Computed values

With r2SCAN, we obtain for CsInVO4 (Imm2) a magnetic moment of 0.00 μB/atom.

Calculations on VPtTe4 (P2/m, No. 10) with r2SCAN yield a magnetic moment of 0.29 μB/atom.

With AM05, we obtain for double perovskite La2CrFeO6 (R-3, No. 148) (-3% uniaxial strain along [0001], other dimensions held) (remark: not the ground state) a magnetic moment of 0.75 μB/atom.

Calculations on EuSc2O4 (Pnma, No. 62) with PBE+U yield a magnetic moment of 1.00 μB/atom.

Calculations on GdMn2Sb2 (P-3m1, No. 164) with WC yield a magnetic moment of 3.01 μB/atom.

Calculations on ordered FeS0.75Te0.25 (P4mm, No. 99) with vdW-DF yield a magnetic moment of 0.01 μB/atom.

With PBE, we obtain for HgMnSe2 (R3m, No. 160) a magnetic moment of 1.25 μB/atom.

Calculations on O3-KCrS2 with LDA yield a magnetic moment of 0.75 μB/atom.